α-cristobalite SiO₂(101) with a single-silanol density of 4.9 nm⁻², band of the Si-O stretch of O bonded to Si and Zn (one mode per cell) at the reacting site after the step Zn-O-H* + Hf(NMe2)4 → Zn-O-Hf(NMe2)3* + HNMe2 (earlier: ZnMe2 binds at O-H and loses Me as CH4, then H2O replaces the grafted group's Me with OH, releasing CH4), 1.6 nm² cell / r²SCAN+rVV10 (remark: not checked against measurements; the product may have lower forms) / IR band intensity per simulation cell (electric field along the surface normal): 230 km/mol